Computed values

Compound, Symmetry, experimental value, Functional, Remark, Debye temperature from elastic constants [K]
SnGeSi10, Cm, -, SevenNet-0 (machine-learned potential), -, 423.6
silver indium ditelluride, P-4m2, AgInTe2 (I-42d): Debye temperature = 155.9 K (extrapolated to 0 K), DFT (PBEsol), -, 159.6
VFe, Pm-3m, -, r2SCAN meta-GGA, doubtful, 531.9
ScInAl2N4, P3m1, -, r2SCAN meta-GGA, -, 563.4